compound & symmetry & case & theory & DOS within ~0.4 eV of E$_{F}$ [states/eV per atom] \\
\hline
ZrIBr2 & Cmcm & - & r2SCAN+D3(BJ) & 0.520 \\
Ba$_{2}$Ag$_{4}$Ga$_{3}$Al & No. 21 & neutral Ag vacancy ($\mathrm{V_{Ag}}$) (site 1 of 3), supercell of 30 atoms & HSE12 & 0.465 \\